| Compound | Space group | System | Functional | Remark | Result |
|---|---|---|---|---|---|
| WIrO4 | Cmmm | - | PET-MAD-S 1.6 (machine-learned potential) | - | minimum optical phonon frequency ω_min at the Γ point (imaginary modes negative) 104.4 cm^-1 |
| platinum digermanide (PtGe2) | Pnnm, No. 58 | - | revPBE | - | mean density of states in a window of roughly ±0.4 eV centred on E_F 0.359 states/eV per atom |
| InAgOSe | I212121, No. 24 | - | PBE | doubtful | mean density of states in a window of roughly ±0.4 eV centred on E_F 0.067 states/eV per atom |
| MoTa | Cmmm, No. 65 | - | PET-MAD-S 1.6 (machine-learned potential) | - | ΔE_f -0.09 eV atom⁻¹ |
| MoNbZr2N4 | Pmm2, No. 25 | V_Zr^{×} (site 2 of 2), 32 atoms per supercell | LDA | - | average nearest-neighbor outward relaxation at the defect site 0.047 Å; greatest distance moved by any host atom 0.103 Å |
| CuInSe2 | Pmn21 | (100) surface, 4.1 Å film | PBE+D3 | doubtful: it includes the strain energy of another functional's geometry | specific surface energy 0.50 J/m2 |
| nickel arsenide (NiAs) | - | slab cut parallel to the (11-20) plane, thickness t ≈ 7 Å | revPBE | - | mean density of states in a window of roughly ±0.2 eV centred on E_F 0.629 states/eV per atom |
| Cd5SeTe4 | Cm, No. 8 | - | PBE | - | hole conductivity effective mass (directional harmonic mean) 0.142 m_e |